r2SCAN gives an O atom (bonded to 1 In, 1 Ga and 1 Zn; 2.93 Å from the defect) at interstitial H (charge +1; as a hydroxyl; nearest metals In at 2.5 Å, Ga at 2.6 Å, Ga at 2.7 Å, Zn at 2.7 Å and In at 3.0 Å) in amorphous InGaZnO4 (remark: such values missed their lab check; a learned potential made the glass) a C_Q(¹⁷O) of -4.88 MHz and a ηQ of 0.75.